Relaxed structures from a DFT study of the gas-phase abstraction RuF5 + CH3 → RuF4 + CH3F

They can include metastable forms and fragments. Learned potentials proposed many of the starting structures.

The products' complex (1 C, 5 F, 3 H and 1 Ru atoms, quintet), relaxed in ωB97X-D3(BJ):
10
pbc="F F F"
Ru 0.813 1.02 -0.883
F -0.296 2.3 -1.599
F -0.687 0.294 0.777
F 1.997 -0.257 -0.26
F 0.07 -0.252 -2.002
F 1.654 2.301 0.132
C -0.858 -1.113 0.932
H -1.572 -1.251 1.753
H 0.125 -1.539 1.167
H -1.246 -1.502 -0.018

The reactants' complex (1 C, 5 F, 3 H and 1 Ru atoms, quintet), relaxed in ωB97X-D3(BJ):
10
pbc="F F F"
Ru 0.614 0.117 0.646
F 0.584 1.877 0.119
F -0.809 0.446 1.762
F 0.388 -1.686 0.923
F 1.785 -0.255 -0.72
F 1.882 0.337 1.921
C -1.047 -0.198 -1.098
H -0.753 -1.213 -1.383
H -1.913 -0.064 -0.442
H -0.731 0.639 -1.729
